Calculations on Mo(CO)5* → Mo(CO)4* + CO* on Mo(111) with r2SCAN+rVV10//rev-vdW-DF2 (remark: the same calculation in rev-vdW-DF2 missed its lab check) yield a transition-state energy relative to the adsorbed reactant of 0.17 eV.

With rev-vdW-DF2, we obtain for the surface reaction C2H4_ads → CH2CH_ads + H_ads on Rh(111) with 4.0 × 10¹⁴ cm⁻² of preadsorbed C (cell cross-section 1.01 nm^2) (remark: this method missed its lab check on clean surfaces' barriers) a transition-state energy relative to the adsorbed reactant of 0.57 eV, a reverse activation energy relative to the separately adsorbed products of 0.42 eV and a change in transition-state energy from the clean surface, with both energies relative to the gas of 0.28 eV.

Calculations on the reaction Ru(cymene)(chd)* → Ru(cyclo[CH2CHCHCHCHCH])(cymene)* + H* on Ru(0001) precovered with 5.7 NH per nm² (1.59 nm² cell, chd: 1,3-cyclohexadiene, cymene: p-cymene) with optB88-vdW//rev-vdW-DF2 (remark: the same calculation in rev-vdW-DF2 missed its lab check on clean surfaces' barriers) yield a transition-state energy relative to the adsorbed reactant of 1.04 eV.